Calculated properties

According to r²SCAN, the (110) facet of zinc-blende aluminum nitride (18.6-Å-thick slab) (remark: doubtful: it includes the strain energy of another functional's geometry) has a surface formation energy of 2.53 J/m2.
At the GGA-PBEsol level, the (010) facet of monoclinic MgSnO2 (space group P2_1/m) (3.5-Å-thick slab) shows a surface formation energy of 0.78 J/m2.